Task: estimate the DFT-r2SCAN result for Cd4S2TeSe in Pm (Pm order with 46% unlike pairs).
Answer: unit-cell parameter a 6.076 Å, b lattice parameter 4.326 Å, c-axis length 8.674 Å, D_calc 5.246 g/cm3 and mean distance to the closest neighbouring atom 2.599 Å

Q: What does DFT-r2SCAN give for InGa3Al4N8 in Cm (+1.5% uniaxial strain along [001])?
A: The unit-cell parameter a is 21.34 Å, the b lattice parameter is 3.170 Å, the c-axis length is 5.625 Å, the D_calc is 4.922 g/cm3, the mean distance to the closest neighbouring atom is 1.917 Å and the minimum first-shell distance around N is 1.834 Å.

Task: estimate the DFT-PBEsol result for Ga5P2As3 in R3m.
Answer: unit-cell parameter a 3.938 Å, c-axis length 48.25 Å, D_calc 4.884 g/cm3, mean distance to the closest neighbouring atom 2.391 Å, minimum first-shell distance around Ga 2.356 Å and maximum distance from Ga to its first-shell neighbors 2.450 Å

Task: estimate the DFT-PBE result for B6AlSb7 in Cm (+1.2% uniaxial strain along [100]).
Answer: unit-cell parameter a 16.96 Å, b lattice parameter 3.804 Å, c-axis length 9.400 Å, D_calc 5.595 g/cm3, mean distance to the closest neighbouring atom 2.321 Å and minimum first-shell distance around Sb 2.293 Å

Q: What does PBE+U give for Tl5MnF9 in Pmc2_1?
A: The unit-cell parameter a is 7.842 Å, the b lattice parameter is 11.41 Å and the c-axis length is 6.769 Å.

Q: What does PBE+U give for DyGdAl in Pnma?
A: The unit-cell parameter a is 6.560 Å, the b lattice parameter is 5.169 Å and the c-axis length is 9.525 Å.

Q: What does DFT-PBEsol give for AuAgAl in R3m?
A: The unit-cell parameter a is 2.966 Å, the c-axis length is 19.38 Å, the D_calc is 11.19 g/cm3, the mean distance to the closest neighbouring atom is 2.662 Å, the minimum first-shell distance around Al is 2.641 Å and the maximum distance from Al to its first-shell neighbors is 2.966 Å.

Q: What does DFT-PBEsol give for Cu3In2GaSe6 in P-4m2 (-1% biaxial strain in the (001) plane)?
A: The unit-cell parameter a is 4.003 Å, the c-axis length is 17.29 Å, the D_calc is 5.776 g/cm3, the mean distance to the closest neighbouring atom is 2.426 Å, the minimum first-shell distance around Se is 2.379 Å and the maximum distance from Se to its first-shell neighbors is 2.604 Å.